Calculated properties

* O on As's site near the interface of Al2O3 on As-terminated In0.5Ga0.5As(001), 7.3 Å into the In0.5Ga0.5As from interface 1, the upper As-terminated (001) face of In0.5Ga0.5As against Al2O3, at a site bonded to 2 Ga + 2 In: TASK (remark: one site in one model; the same calculation in HSE06 missed its lab check) ε(+1/-1) − E_VBM, In0.5Ga0.5As 0.48 eV
* zinc-blende GaAs (F-43m), W on Ga's site, charge +1, spin 1, about Td symmetry, nucleus: Ga with 4 As at 2.45 to 2.49 Å, 4.04 Å from the atom with the most spin, mean of 12 alike: DD-PBE0 on HSE06 geometries site spin magnetisation (Voronoi-cell integration) 0.023 electrons
* alpha-Al2O3 (R-3c), Ca on Al's site next to Si on Al's site, charge -1, spin 1/2, about C1 symmetry: DFT-HSE06 (remark: this charge is never the stable one) integrated spin density summed over all Al sites 0.04 electrons, integrated spin density summed over all Ca sites 0.00 electrons, integrated spin density summed over all O sites 0.45 electrons, integrated spin density summed over all Si sites 0.51 electrons
* a-In-Zn-O (cation ratio In:Zn = 2:1), O atom (bonded to 2 In and 2 Zn; 3.69 Å from the defect) at an O vacancy holding one H (charge +1; as H on metal; the missing O was bonded to 3 In and 1 Zn; nearest metals In at 2.1 Å, Zn at 2.4 Å, In at 2.6 Å, In at 2.7 Å and In at 3.0 Å): DFT-r2SCAN (remark: such values missed their lab check; a learned potential made the glass; includes a lasting rearrangement of the glass; the sign means little, as η is near 1) nuclear quadrupole coupling constant C_Q of ¹⁷O 2.93 MHz, electric field gradient asymmetry parameter 0.92
* third transition state in the aqueous cleavage of the Si-Si bond of Si(SiH3)3-SiH3 (a cluster model of silicon) by OH⁻ with N(CH3)4⁺, 3 further explicit waters, etchant at 1 mol/L, its parts already together, associative path; at this point: H transfer: B3LYP-D4/C-PCM Si-Si bond distance (bond to the leaving group) 4.067 Å, magnitude of the imaginary wavenumber 772 cm^-1
* splitting of surface-bound SiH3CH3 into adsorbed SiH2CH3 and one hydrogen adatom on the silicon-terminated (10-12) face of NbSi2 precovered with 6.5 bromine atoms per square nanometer, A = 1.53 nm²: optB88-vdW//rev-vdW-DF2 (remark: the same calculation in rev-vdW-DF2 missed its lab check on clean surfaces' barriers; the surface itself rearranges) reverse barrier height, Eb,rev, from products at infinite separation on the surface 0.79 eV, apparent activation energy relative to the gas-phase reactant 0.51 eV
* α-Ga2O3 (R-3c) containing 1.3×10²¹ cm⁻³ substitutional Si on Ga sites (3.12% site fraction), non-SOC calculation, ordered array of neutral impurities, host at its undoped r2SCAN lattice constants: HSE06 on r2SCAN geometries (remark: not checked against measurements) EF relative to the CB edge (undoped host, equal number of excess electrons, jellium countercharge) 1.335 eV
* wurtzite ZnS with Cd on 41.7% of the cation sites, stress-free, one quasi-random Zn28Cd20S48 cell, uniform polarization reversal through the layered hexagonal structure: DFT-r2SCAN (remark: not checked against measurements) polarization reversal barrier 278.0 meV per formula unit, E_reversed − E_initial (dopants fixed in place) -0.3 meV per formula unit, half the switched polarization along c 58.7 μC/cm²
* monoclinic zirconium(IV) oxide (#14), Ge at the Zr position paired with the O self-interstitial, charge 0, at a 4-fold site of O, C1 symmetry, local vibrational mode: the only one, mainly a stretch of O-O: DFT-r2SCAN (remark: its lab check passed, but had no case like this; the structure may be metastable in r2SCAN) harmonic vibrational wavenumber 970 cm^-1, harmonic frequency ω with the defect oxygen atom labeled as ¹⁸O instead of ¹⁶O 946 cm^-1, harmonic vibrational frequency with one ¹⁶O atom 1.43 Å from the defect's O replaced by ¹⁸O 940 cm^-1
* gaseous W(NtBu)(NMe2), name: (tert-butylimido)(dimethylamido)tungsten: G0W0@ωB97X-D3(BJ)//ωB97X-D3(BJ) (remark: not checked against measurements; a ground state's spin is unsure) EB of occupied level 13 (numbered from the HOMO, degenerate levels grouped) 12.6 eV, EB of occupied level 14 (numbered from the HOMO, degenerate levels grouped) 12.8 eV, EB of occupied level 15 (numbered from the HOMO, degenerate levels grouped) 13.4 eV, EB of occupied level 16 (numbered from the HOMO, degenerate levels grouped) 13.7 eV, EB of occupied level 17 (numbered from the HOMO, degenerate levels grouped) 14.1 eV, EB of occupied level 18 (numbered from the HOMO, degenerate levels grouped) 14.9 eV
* Si-site B complexed with H in the vicinity of the Si(001)–Si4O5N2 interface, depth in Si = 1.1 Å, relative to interface 1: HISS (remark: one site in one model; one charge is only metastable; includes a wider rearrangement of the stack; the same calculation in HSE06 missed its lab check) defect level (+2/+1) above EV of silicon 1.84 eV, defect level (+1/0) above EV of silicon -2.14 eV
* nickel monosilicide (#62), freestanding 1.11 nm (001) film, 16 atomic layers thick, terminated on each side by Si 0.59 Å above the next Ni plane before relaxation, ordered top-side O adsorption at 5.9×10¹⁴ atoms/cm², [010] transport at 300 K: DFT-r2SCAN (remark: not checked against measurements) ballistic conductance per unit width for a Fermi level shift of -0.2 eV 6.01 G₀/nm, ballistic conductance per unit width for a Fermi level shift of -0.1 eV 5.79 G₀/nm, ballistic conductance per unit width for a Fermi level shift of +0.1 eV 5.91 G₀/nm, ballistic conductance per unit width for a Fermi level shift of +0.2 eV 5.71 G₀/nm
* substrate-free film of 5 cation planes cleaved parallel to (111) from a rhombohedral HfO2 crystal (R3), Miller indices on a 5.1 × 5.1 × 5.1 Å lattice, 1 HF per 44 Å² cell on each face, face names set by the polarization of the unrelaxed cut: LDA on r2SCAN+rVV10 geometries (remark: not checked against measurements) parent bulk phase energy with the monoclinic (P21/c) bulk set to zero 182.9 meV per cation
* vanadium(III) nitride (#187), F at a vacancy trap on the V sublattice, F adjacent to 2 V and 4 N, including the cost of creating the V vacancy, relative to gas-phase F2 and pure vanadium: PBEsol on rescaled r2SCAN geometries (remark: not checked against measurements) solution energy E_sol excluding zero-point energy 4.56 eV, solution energy E_sol with r²SCAN ZPE 4.63 eV
* gas-phase dissociative electron attachment e⁻ + SeMePh → SeMe + Ph⁻: PBE0-D3(BJ)//ωB97X-D3(BJ) (remark: not checked against measurements) thermochemical reaction threshold ΔE(0 K) 2.20 eV
* aqueous [Mn(CH2N5)(OH)(H2O)4], distorted octahedral, sextet, ligand bound by 1 ring N; ligand, in any protonation state: 5-aminotetrazolate: ωB97M-V/SMD//B3LYP-D4 with no outer waters Wiberg bond index between Mn and the ring N of the ligand 0.21, WBI(Mn–OH) 0.31, min. Mn–O(aqua) Wiberg bond order (WBO) 0.08, Mn–H₂O Wiberg bond order (highest value) 0.14
* Si0.5Ge0.5(100)(2×1) with two H per dimer (one on each atom), etch step H(g) → H (on the site's neighbour Si), with the surface's Ge-Si parted (the first reaction of H• near the Si-Si back bond of (*GeH)(*Si)2SiH), near the site: one Si that starts bonded to Si at 2.35, Ge at 2.38, Ge at 2.40 and Ge at 2.41 Å, 1.22 nm² cell: r2SCAN+rVV10 (remark: one random arrangement of the alloy) dipole change Δμ per cell along the outward surface normal (adsorbed-product state minus starting surface) -0.07 e Å
* ZnInGaO4 (R3m), Pt on Zn's site, ordered model, charge +2, 2 unpaired electrons: HSE06 (partly with r2SCAN force constants) + T-matrix (remark: not checked against measurements; the defect's scattering is probably a little low; a charged defect's resonance can depend on the cell's size; leaves out scattering by the defect's spin or reorientation; the real, disordered material conducts heat much less well) lowest resonant phonon-scattering frequency, sharp or broad, from the scattering phase shifts 1.4 THz
* step CHOH* → CH* + OH* on the (131) surface of C54-TiSi2 (a < b < c) with Si/Ti termination: RPBE//rev-vdW-DF2 reaction barrier measured from the adsorbed reactant 0.18 eV
* Pca2_1 HfO2 (100) slab in vacuum (6 cation layers), spontaneous polarization along c, 1×2 cell, bare surfaces, co-doped with 1 La (on Hf) and 1 F (on O) per 51 Å², dopants in the subsurface (second) cation plane: one-shot HSE06 on r2SCAN+rVV10 orbitals and geometries (remark: not checked against measurements; the k-mesh can miss a band edge) vacuum level on the side nearer the dopants minus the valence band edge energy 8.12 eV, IP (far surface) 8.44 eV, electron affinity χ on the dopant side 2.72 eV, depth of the conduction band minimum below the vacuum level of the far face 3.05 eV, calculated energy gap (counting any surface states) 5.40 eV
* hafnon (hafnium(IV) silicate), La at the Hf position paired with Ti at the Hf position, energetically preferred configuration in each charge state: DFT-HSE06 (remark: not checked against measurements) min eig(Pij), elastic dipole tensor, q = -1, EF − E_VBM = 0 (positive for expansion) 15.4 eV, elastic dipole tensor, middle principal component, q = -1, EF at VBM, positive if the defect expands the lattice 15.7 eV, P_max(q = -1, EF = E_VBM), largest eigenvalue of the elastic dipole tensor (positive = expansion) 19.7 eV
* hexagonal gallium mononitride, Mn at the Ga position paired with the N self-interstitial, charge 0, spin 5/2, about C1 symmetry, nucleus: Ga with 4 N at 1.92 to 1.96 Å, 3.13 Å from the atom with the most spin: DFT-HSE06 (remark: a state with opposed spins is lower; not HSE06's ground state; the sign means little, as η is near 1) ⁶⁹Ga quadrupole coupling constant -7.51 MHz, asymmetry parameter η 0.99
* (2×2)-O/Ru(0001), 0.25 ML in hcp hollow sites, band of the symmetric N-C stretch of CH3 bonded to N (4 modes per cell) at the reacting site after the step Hf(NMe2)4 → Hf(NMe2)3* + NMe2*, simulation cell of 1.0 nm²: rev-vdW-DF2 (remark: not checked against measurements; the product may have lower forms) per-cell infrared absorption intensity for light polarized normal to the surface 47 km/mol
* MgO (Fm-3m), Ti on Mg's site next to a vacancy of Mg, charge -2, spin 1, about C2v symmetry, nucleus: O with 5 Mg at 2.02 to 2.11 Å and 1 Ti at 2.20 Å, 2.2 Å from the atom with the most spin, mean of 2 alike: r2SCAN on HSE06 geometries ¹⁷O quadrupole coupling constant -0.28 MHz, site spin magnetisation (Voronoi-cell integration) 0.060 electrons